First-principles data

With r²SCAN, we obtain for Sm5Mg14Bi5 in P4/mmm a volume per atom of 26.7 A^3/atom. Calculations on Pt3Te in I4/mmm with r2SCAN+D4 yield a volume per atom of 19.3 A^3/atom.